With HSE06, we obtain for an O vacancy with added N near the interface of amorphous SiO2 on amorphous InGaZnO4 (3.3 Å into the amorphous InGaZnO4 from interface 1) (remark: one site in one model; the glass itself may hold the carrier; the passivant doesn't stay bonded at the defect; includes a wider rearrangement of the stack; an unsure charge correction; this method missed its lab check) a transition level above valence band of amorphous InGaZnO4 (+5/-1) of 2.33 eV.